Simulation summary

When the recoil ejection of AlF from the surface of α-Al$_2$O$_3$(0001), clean to start with, with oxygen replaced by 2 fluorine atoms at 10.2 per nm² (kick along the outward normal to the group AlF as a whole with ligands that it shared with its neighbours, which has 1 Al-O, 3 Al-F and 1 F-Al bonds to the surface and whose Al lies 2.74 Å below the highest atom, 1.37 nm² cell at 0 K, one trajectory after a recoil of 19.17 eV, the departing fragment being the kicked atoms with any ligands that hung on them, less any that have broken away) is calculated with r2SCAN molecular dynamics, the upward displacement of the departing fragment at t = 6.04 fs is 0.53 angstrom, the upward displacement of the departing fragment at t = 12.22 fs is 1.03 angstrom, the upward displacement of the departing fragment at t = 18.79 fs is 1.51 angstrom, the upward displacement of the departing fragment at t = 26.94 fs is 2.02 angstrom, the upward displacement of the departing fragment at t = 37.43 fs is 2.54 angstrom and the upward displacement of the departing fragment at t = 51.76 fs is 3.01 angstrom.
When the Si-Zr pair (SiHf–ZrHf) in HfO$_2$ (hafnia) [Pca2$_1$] (charge +1, spin 1/2, about C1 symmetry, nucleus: Zr with 7 O at 2.00 to 2.71 Å, part of the defect, 2.71 Å from the atom with the most spin) is calculated with DFT-HSE06 (remark: the electron may be partly the host's own; the isotropic part lacks core polarization), the ⁹¹Zr dipolar hyperfine term T (A∥ = a$_{iso}$ + 2T) is -0.44 MHz.
We ran HISS on near-interface O vacancy in SiO$_2$/Si(111) (2.2 Å into the amorphous SiO2 from interface 2, at a site bonded to 2 Si) (remark: one site in one model; the carrier is trapped on other atoms nearby; its rebonding leaves an atom further out short of a bond; the same calculation in HSE06 missed its lab check) and found that its U_eff = E(q+1) + E(q−1) − 2E(q) at q = +1 is -0.85 eV.
We ran DFT-r2SCAN on a free-standing 1.17 nm thick (10-10) film of Pd2Al3 [P-3m1] (10 atomic layers, both faces Al-terminated) and found that its g(E$_F$), electronic density of states per atom at the Fermi level is 0.221 states/(eV atom).